formula	symmetry	functional	volume [Å³/atom]
Cu<sub>2</sub>KSi	No. 166	r2SCAN	21.6
BaLa<sub>2</sub>MgO<sub>5</sub>	No. 140	r2SCAN	15.4
Bi(HCO<sub>2</sub>)<sub>3</sub>	No. 160	r2SCAN	10.1
ClCsI<sub>2</sub>Sn	No. 26	r2SCAN+rVV10	41.6
Cs<sub>2</sub>H<sub>6</sub>Si	No. 225	r2SCAN+rVV10	16.6
Cs<sub>2</sub>I<sub>3</sub>Tl	No. 164	r2SCAN	45.3
AsBaGeRh<sub>2</sub>	No. 107	r2SCAN	21.6
Br<sub>17</sub>Li<sub>10</sub>Sc<sub>3</sub>Te	No. 140	r2SCAN	25.0
CsGaO<sub>2</sub>	No. 36	r2SCAN	21.4
CaF<sub>6</sub>Li<sub>2</sub>Pb	No. 225	HSE06	11.1
GaInSbSe<sub>2</sub>	No. 166	r2SCAN+rVV10	28.8
L12 CdPt<sub>3</sub>	-	r2SCAN	16.0
B<sub>6</sub>Mg<sub>2</sub>Ti	No. 191	r2SCAN	9.2
B<sub>2</sub>O<sub>5</sub>Ti	No. 5	r2SCAN+rVV10	9.9
Li2HgSnTe4	I-4	r2SCAN+rVV10	32.6
KO<sub>9</sub>TaW<sub>2</sub>	No. 8	r2SCAN	13.5